At the PBE level, antiperovskite Ca3SnO (ε = +2.25% along [001], all other strain components zero) shows a lowest Γ-point phonon frequency excluding acoustic modes (imaginary reported as negative) of 93.40 cm^-1.
At the LAK level, a 2D slab of cobalt bromide (CoBr2) shows a net magnetic moment μ of 1.00 Bohr magnetons per atom.
At the PET-OMat-S+D3(BJ) (machine-learned potential) level, Ga6 In2 S3 Se5 (P3m1, #156) (P = 1.5 GPa) shows a cell volume per atom of 23.5 Å^3/atom.
As measured, SnO2 (P42/mnm) has a band gap of 3.6 eV (n-type). According to TPSS, cassiterite (SnO2) has a calculated band gap of 1.18 eV.
At the PBE level, intermetallic Mo3Ir (Pmm2, #25) shows a cell volume per atom of 15.5 Å^3/atom.
According to PBE, intermetallic Mg4YMn (Cmcm, #63) has a cell volume per atom of 23.0 Å^3/atom.
According to MACE-MPA-0 (machine-learned potential), intermetallic Cu3Ga (Pmmm, #47) has a cell volume per atom of 12.7 Å^3/atom.
At the PBE level, 2H-SiC (P63mc) (+1.5% biaxial strain in the (0001) plane) shows a lowest Γ-point phonon frequency excluding acoustic modes (imaginary reported as negative) of 257.4 cm^-1.
According to MACE-MPA-0 (machine-learned potential), intermetallic CoAlCu2 (P4mm, #99) has a lowest Γ-point phonon frequency excluding acoustic modes (imaginary reported as negative) of 160.1 cm^-1.
According to PBEsol, Br1 Cl1 Cs2 (P4/mmm, #123) (+3% (001) biaxial strain) (remark: without LO-TO splitting) has a top zone-centre optical mode of 81 cm^-1.
According to PBE, cadmium indium aluminum oxide (CdInAlO4) (Imma, #74) (-2.4% (001) biaxial strain) has a longest center-to-vertex distance in the O coordination polyhedron of 2.240 Å and a perpendicular strain ε⊥ along the (001) normal of 2.863 %.
According to MACE-MPA-0 (machine-learned potential), lead tin titanium oxide (Pb2SnTiO6) (P4mm, #99) (initial structure: P4mm) has a cell volume per atom of 13.8 Å^3/atom.